crystal & space group & case & theory & remark & equilibrium activation energy of diffusion by Al vacancies, from its most stable site (Rh-rich) [eV] & equilibrium activation energy of diffusion by Al vacancies, from its most stable site (Al-rich) [eV] \\
\hline
RhAl & Pm-3m & dissolved Sn, rich limits set by the pure elements or spontaneous vacancies, ignoring other compounds & RPBE on r2SCAN geometries & the same calculation in r2SCAN missed its lab check & 1.61 & 3.20 \\